DFT results

| Formula | Symmetry | System | Method | Result |
|---|---|---|---|---|
| LaYPd$_6$ | P4/mmm, No. 123 | - | r2SCAN | length of lattice vector a 4.161 angstrom; lattice parameter c 8.267 angstrom |
| ScMnSi | P4/nmm | (100) surface, 5.6 Å film | r2SCAN | E$_{vac}$ − E$_F$ 3.8 eV |